{"compound": "Si₂Se₃", "space_group": "R-3m, no. 166", "system": "with the lattice vectors of Ge₂Se₃", "method": "DFT (LDA)", "lowest zone-centre optic mode frequency (negative when imaginary) [cm^-1]": 72.18}